Calculated properties

Mg$_3$Pd$_2$Sr$_2$ [C2/m] was studied in DFT-r2SCAN, where its elastic stiffness constant C$_{11}$ equals 56.6 GPa, its elastic stiffness constant C$_{12}$ equals 28.7 GPa, its elastic stiffness constant C$_{13}$ equals 26.6 GPa, its elastic stiffness constant C$_{22}$ equals 69.0 GPa, its elastic stiffness constant C$_{23}$ equals 41.5 GPa and its elastic stiffness constant C$_{33}$ equals 65.3 GPa.
Within DFT-r2SCAN, C$_2$ClLa$_2$ [C2/c] is found to have a L* of 74, a color coordinate a* of -5, a b* coordinate in CIELAB colour space of 14 and a chroma C* of 15.
BrClOSr$_2$ [C2/m] was studied in r2SCAN+rVV10, where its electron DOS mass m$_{de}$ equals 1.0 mₑ, its N$_C$ (300 K) equals 2.6e+19 cm^-3, its energy separation to the next conduction band equals 0.22 eV, its effective mass (holes) equals 9.8 mₑ, its hole DOS effective mass equals 14 mₑ and its effective valence band density of states (300 K) equals 1.3e+21 cm^-3.
Within DFT-r2SCAN, InMgNiPt [F$\bar{4}$3m] is found to have a volume-normalised absorption cross-section of a small spherical particle in water over 400–700 nm of 21 μm²/μm³ and a volume-normalised absorption cross-section of a small spherical particle in water over 700–1350 nm of 7.4 μm²/μm³.